First-principles data

Compound	Case	Theory	Length of the new In-O bond in the product [Å]
hydroxylated In2O3 (bixbyite) (111), 3.4 bridging OH/nm^2	reaction O-H* + O-InCl2* → (O)2InCl* + HCl (later ligand exchange; following O-H* + InCl3 → O-InCl2* + HCl; the grafted In is bonded to one O and one OH of the surface), cell cross-section 1.78 nm² parallel to the surface	r2SCAN+rVV10	2.47